Calculated properties

- Na2MgNpS4 (space group P2/m): r2SCAN shifted to the HSE06 gap index of refraction at 589 nm for light polarized 35° from the c-axis 2.19, refractive index nb at 589 nm 2.34, refractive index n at 17° from [100] (λ = 589 nm) 2.40
- C9H11FN2O3 (space group P-1): r2SCAN+rVV10 shifted to the HSE06 gap RI at 589 nm (vibration direction 51° from b) 1.51, refractive index n at 33° from [100] (λ = 589 nm) 1.75, index of refraction at 589 nm for light polarized 35° from the c-axis 1.95
- KNa2VBr6 (space group R3): r2SCAN+U+rVV10 shifted to the HSE06 gap n(E ⊥ c) at 589 nm 1.83, index of refraction for c-polarized light (589 nm) 1.84
- Ag2HF3 (space group P-1): r2SCAN shifted to the HSE06 gap index of refraction at 589 nm for light polarized 31° from the c-axis 1.71, refractive index n at 32° from [100] (λ = 589 nm) 1.77, RI at 589 nm (vibration direction 13° from b) 1.82
- Ba3Ga2HfO8 (space group P-3m1): r2SCAN shifted to the HSE06 gap n(E ⊥ c) at 589 nm 1.91, index of refraction for c-polarized light (589 nm) 1.98
- DyFe2PaO8 (space group I-4m2): r2SCAN+U shifted to the HSE06 gap n(E ⊥ c) at 589 nm 2.84, index of refraction for c-polarized light (589 nm) 2.83
- CuH (space group P63mc): r2SCAN shifted to the HSE06 gap n(E ⊥ c) at 589 nm 3.64, index of refraction for c-polarized light (589 nm) 3.69
- tetragonal Tm2Ge2O7: r2SCAN shifted to the HSE06 gap n(E ⊥ c) at 589 nm 1.84, index of refraction for c-polarized light (589 nm) 1.82
- MnNb3(PO4)6 (space group P1): r2SCAN+U shifted to the HSE06 gap index of refraction at 589 nm for light polarized 55° from the c-axis 1.80, RI at 589 nm (vibration direction 37° from b) 1.81, refractive index n at 25° from [100] (λ = 589 nm) 1.83
- RbTc2F11 (space group Ibam): r2SCAN shifted to the HSE06 gap index of refraction for a-polarized light (589 nm) 1.72, refractive index nb at 589 nm 1.61, index of refraction for c-polarized light (589 nm) 1.62
- NaCO2Br (space group C2/m): r2SCAN shifted to the HSE06 gap refractive index nb at 589 nm 1.50, index of refraction at 589 nm for light polarized 54° from the c-axis 1.51, refractive index n at 30° from [100] (λ = 589 nm) 1.70
- CaY2Te4 (space group Cmcm): r2SCAN+rVV10 shifted to the HSE06 gap index of refraction for a-polarized light (589 nm) 3.29, refractive index nb at 589 nm 3.17, index of refraction for c-polarized light (589 nm) 3.15
- Ba2N2Te (space group C2/c): r2SCAN+rVV10 shifted to the HSE06 gap RI at 589 nm (vibration direction 24° from b) 3.12, index of refraction at 589 nm for light polarized 32° from the c-axis 2.40, refractive index n at 16° from [100] (λ = 589 nm) 2.35
- NaCd2InTe4 (space group I-42m): r2SCAN+rVV10 shifted to the HSE06 gap n(E ⊥ c) at 589 nm 2.96, index of refraction for c-polarized light (589 nm) 2.95
- Cd2MnNbO6 (space group C2/m): r2SCAN+U shifted to the HSE06 gap index of refraction at 589 nm for light polarized 59° from the c-axis 2.26, refractive index nb at 589 nm 2.34, refractive index n at 26° from [100] (λ = 589 nm) 2.42
- C8H14O12Zn (space group P-1): r2SCAN+rVV10 shifted to the HSE06 gap RI at 589 nm (vibration direction 37° from b) 1.48, refractive index n at 34° from [100] (λ = 589 nm) 1.64, index of refraction at 589 nm for light polarized 35° from the c-axis 1.89
- MnAl2I6Br2 (space group C2/m): r2SCAN+U+rVV10 shifted to the HSE06 gap refractive index n at 29° from [100] (λ = 589 nm) 1.97, refractive index nb at 589 nm 1.98, index of refraction at 589 nm for light polarized 20° from the c-axis 2.05
- Cs5AgI4 (space group I4/mmm): r2SCAN+rVV10 shifted to the HSE06 gap n(E ⊥ c) at 589 nm 2.41, index of refraction for c-polarized light (589 nm) 1.93
- GeBi2Po4 (space group R-3m): r2SCAN+rVV10 shifted to the HSE06 gap n(E ⊥ c) at 589 nm 2.41, index of refraction for c-polarized light (589 nm) 2.96
- BaLaCuS3 (space group Cmcm): r2SCAN+rVV10 shifted to the HSE06 gap index of refraction for a-polarized light (589 nm) 2.59, refractive index nb at 589 nm 2.49, index of refraction for c-polarized light (589 nm) 2.58
- LiScTeSe (space group P3m1): r2SCAN+rVV10 shifted to the HSE06 gap n(E ⊥ c) at 589 nm 3.17, index of refraction for c-polarized light (589 nm) 2.60
- Ti2Rh2BiSb (space group Pm): r2SCAN shifted to the HSE06 gap refractive index nb at 589 nm 5.80, n (λ = 589 nm, E nearly ⊥ bc) 5.82, index of refraction at 589 nm for light polarized 5° from the c-axis 5.84
- Li6Hf2ZrN6 (space group P-31m): r2SCAN shifted to the HSE06 gap n(E ⊥ c) at 589 nm 2.74, index of refraction for c-polarized light (589 nm) 2.42
- NaLi2PSe4 (space group I-42m): r2SCAN shifted to the HSE06 gap n(E ⊥ c) at 589 nm 2.38, index of refraction for c-polarized light (589 nm) 2.30